When RuSeF (space group P3m1, no. 156) (keeping the RuSF lattice) is calculated with r²SCAN, the max. atomic spin moment m$_{s}$ is 0.863 μ_B.